Formula	Space group	Functional	Result
K4OSe	P2_1/c	r2SCAN+SOC	valence-band spin splitting 0.00 meV; spin-splitting parameter α of the valence band 0.00 eV Å; energy separation of the spin-split conduction bands 0.00 meV; conduction-band spin-splitting constant α 0.00 eV Å
CoBaIO6	P312	r2SCAN+SOC	valence-band spin splitting 64 meV; energy separation of the spin-split conduction bands 11 meV